r²SCAN gives Ti4MoRh3 (space group I4/mmm) a permittivity at 633 nm (ε1) of 9.2 and a permittivity at 633 nm (ε2) of 32.
r²SCAN predicts that Ga2 Rh3 Sc1 (space group Cmmm) has a permittivity at 633 nm (ε1) of 5.4 and a permittivity at 633 nm (ε2) of 17.
r²SCAN predicts that N1 S3 Sc4 (space group Cmmm) has a permittivity at 633 nm (ε1) of -3.6 and a permittivity at 633 nm (ε2) of 5.5.
r2SCAN+rVV10 predicts that As1 Hf2 Se2 (space group R-3m) has a permittivity at 633 nm (ε1) of -0.41 and a permittivity at 633 nm (ε2) of 6.8.
r²SCAN gives HfZrCu2Ge4 (space group P4mm) a permittivity at 633 nm (ε1) of 3.9 and a permittivity at 633 nm (ε2) of 23.
r²SCAN gives Bi6 Ca4 Rh7 (space group Im-3m) a permittivity at 633 nm (ε1) of -5.4 and a permittivity at 633 nm (ε2) of 19.
r2SCAN+rVV10 gives Au4 Ba2 Bi3 In1 (space group P-4m2) a permittivity at 633 nm (ε1) of 0.03 and a permittivity at 633 nm (ε2) of 19.
r²SCAN predicts that Al2 Au6 Pd1 (space group C2/m) has a permittivity at 633 nm (ε1) of -11 and a permittivity at 633 nm (ε2) of 11.